1. HfN (Fm3̄m, no. 225), cadmium interstitial migration: r²SCAN (remark: not checked against measurements) migration barrier in all three dimensions 2.73 eV, highest saddle-point energy along the Cd diffusion path relative to bulk Cd 15.10 eV, energy cost of the true interstitial over the most stable form, where it replaces a host atom on its site 2.06 eV, interstitial migration energy E_m along a path that never takes a substitutional site 0.68 eV
2. Ta₅N₆ (P6₃/mcm, no. 193), titanium interstitial migration: r²SCAN (remark: not checked against measurements; the ideal crystal is unstable in this method; a lower path may be missing; may be a little too low, as the path may rely on the cell's periodic images) barrier to migration parallel to the (001) plane 4.12 eV, upper bound on the barrier to 3D long-range migration, E_m 7.35 eV, highest saddle-point energy along the Ti diffusion path relative to bulk Ti 3.90 eV
3. RhSi (Pnma, no. 62), zinc diffusing by the vacancy mechanism, substitutional on the Si site, paired with a Si vacancy, b < a < c setting: r²SCAN (remark: not checked against measurements; activation energies built on it missed their lab check) activation energy for migration in the [010] direction 0.78 eV, upper bound on the barrier to 3D long-range migration, E_m 1.72 eV, highest saddle-point energy for solute jumps, relative to the most stable solute–vacancy pair 0.64 eV
4. NbSi₂ (P6₂22, no. 180), copper diffusing by the vacancy mechanism, occupying the Nb lattice site, associated with a missing Nb atom: RPBE on r2SCAN geometries (remark: not checked against measurements; an upper bound; activation energies built on it missed their lab check) migration barrier in all three dimensions 4.30 eV, highest saddle-point energy for solute jumps, relative to the most stable solute–vacancy pair 3.92 eV
5. BN (F-43m), Pd migration by the interstitial mechanism, path: the lowest for long-range travel, charge 0: r²SCAN (remark: not checked against measurements) migration energy 2.32 eV, activation volume for migration (positive when the barrier increases with pressure) -0.7 Å^3, strain derivative of the migration barrier for biaxial strain in the (001) plane (tensile positive), minimum over orientations -30 meV/%, dE_m/dε for in-plane biaxial strain, (001) plane (ε > 0 in tension, max. over orientations) 58 meV/%, lower limit over orientations of the slope of hopping barrier versus tensile strain, uniaxial loading along [110] -45 meV/%, max. dE_m/dε over orientations (uniaxial stress ∥ [110], tensile ε > 0) 66 meV/%
6. TaN (P6̄2m, no. 189), tungsten interstitial migration: PBEsol on r2SCAN geometries (remark: not checked against measurements) barrier to migration parallel to the (001) plane 2.13 eV, migration barrier in all three dimensions 2.29 eV
7. diffusion of the interstitial O along the coincidence interface of tetragonal MoSi2(110) with Ru(0001), 7:19 surface cells in registry, relative rotation 4.2°, ruthenium strained by 1.6% and 1.3%: RPBE (remark: the same calculation in r2SCAN missed its lab check; an idealized interface) energy barrier to migration along [1̄11] 1.19 eV, in-plane migration barrier perpendicular to [1̄11] 1.19 eV, lowest-direction migration energy relative to bulk 0.37 eV, migration barrier in the easiest direction minus the bulk's, plus the segregation energy -1.16 eV
8. Re (P6₃/mmc, no. 194), hafnium diffusing by the vacancy mechanism, occupying the Re lattice site, associated with a missing Re atom: RPBE on r2SCAN geometries (remark: not checked against measurements) barrier to migration parallel to the (001) plane 1.60 eV, upper bound on the barrier to 3D long-range migration, E_m 1.70 eV, highest saddle-point energy for solute jumps, relative to the most stable solute–vacancy pair 0.13 eV, vacancy–solute binding energy, positive for attraction 0.51 eV
9. TaC (Fm-3m), K migration by the vacancy mechanism, on Ta's site, paired with a vacancy of Ta: RPBE on r2SCAN geometries (remark: not checked against measurements; activation energies built on it missed their lab check) migration barrier in all three dimensions 5.05 eV, highest saddle-point energy for solute jumps, relative to the most stable solute–vacancy pair 2.86 eV
10. MoP (P6̄m2, no. 187), silicon interstitial migration: PBEsol on r2SCAN geometries (remark: not checked against measurements) activation energy for migration in the [001] direction 0.94 eV, migration barrier in all three dimensions 1.16 eV, highest saddle-point energy along the Si diffusion path relative to bulk Si 5.59 eV
11. hafnon (HfSiO₄), gold interstitial migration, path: the lowest for long-range travel along one line, charge -1: r²SCAN (remark: not checked against measurements) migration energy 0.39 eV
12. V₂N (P3̄1m, no. 162), osmium interstitial migration: r²SCAN (remark: not checked against measurements) barrier to migration parallel to the (001) plane 2.31 eV, migration barrier in all three dimensions 3.03 eV, highest saddle-point energy along the Os diffusion path relative to bulk Os 7.76 eV
13. diffusion of the interstitial F in bulk MnP-type NiSi: r²SCAN (remark: not checked against measurements; a path might leave an antisite behind; some host atoms leave their sites in the lowest form) E_m 0.68 eV
14. diffusion of the pair of substitutional Ag and a vacancy on Si sites in bulk C11b MoSi2: r²SCAN (remark: not checked against measurements) E_m 0.91 eV
15. W (Im-3m), Pt migration by the vacancy mechanism, path: the lowest for long-range travel, on W's site, paired with a vacancy of W: r²SCAN migration energy 1.93 eV
16. diffusion of the substitutional Ti–V_Al complex along the [11̄0]-axis Σ3 (112) symmetric tilt grain boundary of RhAl (CsCl type): RPBE (remark: not checked against measurements) energy barrier to migration along [11̄0] 2.01 eV, energy barrier to migration along [111̄] 2.56 eV, lowest-direction migration energy relative to bulk -0.61 eV, migration barrier in the easiest direction minus the bulk's, plus the segregation energy -0.60 eV
17. V₂AlC (P6₃/mmc, no. 194), platinum diffusing by the vacancy mechanism, occupying the Al lattice site, associated with a missing Al atom: PBEsol on r2SCAN geometries (remark: not checked against measurements; activation energies built on it missed their lab check) barrier to migration parallel to the (001) plane 1.01 eV, highest saddle-point energy for solute jumps, relative to the most stable solute–vacancy pair 1.01 eV
18. diffusion of the interstitial Al along the Σ5 (210)[001] symmetric tilt grain boundary in rock-salt TiN: GGA-PBEsol (remark: not checked against measurements) energy barrier to migration along [001] 0.42 eV
19. Ni3Si (Pm-3m), Nb migration by the vacancy mechanism, on Ni's site, paired with a vacancy of Ni: RPBE on r2SCAN geometries (remark: not checked against measurements; an upper bound; activation energies built on it missed their lab check) migration barrier in all three dimensions 0.88 eV, highest saddle-point energy for solute jumps, relative to the most stable solute–vacancy pair 0.30 eV
20. Ni₂Al₃ (P3̄m1, no. 164), scandium diffusing by the vacancy mechanism, occupying the Al lattice site, associated with a missing Al atom: optB86b-vdW on r2SCAN geometries (remark: not checked against measurements; an upper bound; activation energies built on it missed their lab check) barrier to migration parallel to the (001) plane 1.25 eV, upper bound on the barrier to 3D long-range migration, E_m 1.59 eV, highest saddle-point energy for solute jumps, relative to the most stable solute–vacancy pair 0.26 eV
21. Ti₃SiC₂ (P6₃/mmc, no. 194), iron diffusing by the vacancy mechanism, occupying the Si lattice site, associated with a missing Si atom: optB86b-vdW on r2SCAN geometries (remark: not checked against measurements; a lower path may be missing; activation energies built on it missed their lab check) barrier to migration parallel to the (001) plane 0.84 eV, highest saddle-point energy for solute jumps, relative to the most stable solute–vacancy pair 0.52 eV
22. C_i migration along the (101) twin boundary of C54-phase TiSi₂, axes ordered a < b < c: RPBE (remark: not checked against measurements) energy barrier to migration along [010] 2.02 eV, energy barrier to migration along [1̄01] 1.94 eV, lowest-direction migration energy relative to bulk 1.11 eV, migration barrier in the easiest direction minus the bulk's, plus the segregation energy 0.10 eV
23. diffusion of the pair of substitutional Cl and a vacancy on Co sites along the Σ11 (113)[1-10] symmetric tilt grain boundary in fluorite CoSi2: RPBE (remark: not checked against measurements; a path might leave an antisite behind; a lower path may exist) energy barrier to migration along [11̄0] 3.24 eV, energy barrier to migration along [332̄] 3.74 eV, lowest-direction migration energy relative to bulk 0.88 eV, migration barrier in the easiest direction minus the bulk's, plus the segregation energy -1.26 eV
24. Ta₄N₃ (I4/mmm, no. 139), silicon interstitial migration, rock-salt (B1) derivative with ordered vacancies: HSE06 on r2SCAN geometries (remark: not checked against measurements; a lower path may be missing; a hybrid on so coarse a k-mesh is unreliable in a metal) barrier to migration parallel to the (001) plane 4.42 eV
25. VN (P6̄m2, no. 187), sodium interstitial migration: PBEsol on r2SCAN geometries (remark: not checked against measurements; a structure wasn't relaxed in its final electronic state) activation energy for migration in the [001] direction 0.39 eV, migration barrier in all three dimensions 1.20 eV, highest saddle-point energy along the Na diffusion path relative to bulk Na 12.32 eV
26. TiC (Fm3̄m, no. 225), vanadium interstitial migration: PBEsol on r2SCAN geometries (remark: not checked against measurements) migration barrier in all three dimensions 0.80 eV, highest saddle-point energy along the V diffusion path relative to bulk V 7.74 eV
27. cubic BAs, silicon interstitial migration, path: the lowest for long-range travel, charge 0: GGA-PBEsol (remark: not checked against measurements) migration energy 1.54 eV
28. PtAl2 (Fm-3m), Os migration by the vacancy mechanism, on Al's site, paired with a vacancy of Al: PBEsol on r2SCAN geometries (remark: not checked against measurements; activation energies built on it missed their lab check) migration barrier in all three dimensions 2.34 eV, highest saddle-point energy for solute jumps, relative to the most stable solute–vacancy pair 2.54 eV
29. ScAl (Pm3̄m, no. 221), indium diffusing by the vacancy mechanism, occupying the Al lattice site, associated with a missing Al atom: PBEsol on r2SCAN geometries (remark: not checked against measurements; an upper bound; activation energies built on it missed their lab check) migration barrier in all three dimensions 2.57 eV, highest saddle-point energy for solute jumps, relative to the most stable solute–vacancy pair 2.48 eV
30. diffusion of the pair of substitutional Mo and a vacancy on Al sites along the Σ5 (310)[001] symmetric tilt grain boundary in L12 Al3Sc: RPBE (remark: not checked against measurements) energy barrier to migration along [001] 2.60 eV, energy barrier to migration along [13̄0] 3.89 eV, lowest-direction migration energy relative to bulk 0.69 eV, migration barrier in the easiest direction minus the bulk's, plus the segregation energy -1.60 eV
31. TaSi2 (P6222), Sn migration by the vacancy mechanism, on Si's site, paired with a vacancy of Si: PBEsol on r2SCAN geometries (remark: not checked against measurements; activation energies built on it missed their lab check) activation energy for migration in the [11̄0] direction 1.02 eV, upper bound on the barrier to 3D long-range migration, E_m 1.15 eV, highest saddle-point energy for solute jumps, relative to the most stable solute–vacancy pair 0.68 eV
32. TiB₂ (P6/mmm, no. 191), zinc interstitial migration: r²SCAN (remark: not checked against measurements) barrier to migration parallel to the (001) plane 1.88 eV, migration barrier in all three dimensions 2.43 eV, energy cost of the true interstitial over the most stable form, where it replaces a host atom on its site 1.71 eV, interstitial migration energy E_m along a path that never takes a substitutional site 0.16 eV